Zr2CoGa3, (10-10)-oriented film, ca. 9 Å thick, in the ordered crystal's own setting, outermost Ga sites occupied by Si / PBEsol / WF: 3.66 eV
copper zinc silicon sulfide [No. 31], Cu-site Ta (Ta_Cu), with 12.5% tantalum / r²SCAN+D3(BJ) / total spin moment per cell: 1.982 μB / maximum local spin moment: 0.802 μB
gadolinium aluminate perovskite(100) slab, 5.3 Å thick layer / PBEsol+SOC / VBM depth below vacuum: 5.60 eV
CsRbAuP [No. 38], P-site Te (Te_P) (6-fold site), 1 out of 8 / PBEsol (remark: doubtful) / substitution energy E_sub: -0.05 eV